DFT results

Q: What does DFT (r2SCAN) give for an In atom (neighbours O at 2.06, 2.11, 2.12, 2.22 and 2.51 Å; nearest metal Ga at 2.94 Å; 5.33 Å from the defect) at an O vacancy (charge +1; the missing O was bonded to 1 In, 1 Ga and 2 Zn; nearest metals Ga at 1.9 Å, Zn at 2.0 Å, In at 2.5 Å, Zn at 2.6 Å and Zn at 3.3 Å) in a-InGaZnO4 (remark: not checked against measurements; a learned potential made the glass; it may ionize in a larger cell; this method's Ga and In couplings were 30 to 70% too small in two measured radicals; the isotropic part lacks core polarization; this form is never the stable one in HSE06)?
A: The ¹¹⁵In isotropic hyperfine coupling constant is 161 MHz, the smallest-magnitude principal value of the ¹¹⁵In hyperfine tensor is 160 MHz, the ¹¹⁵In A-tensor principal value (middle by absolute value) is 160 MHz and the largest-magnitude principal value of the ¹¹⁵In hyperfine tensor is 164 MHz.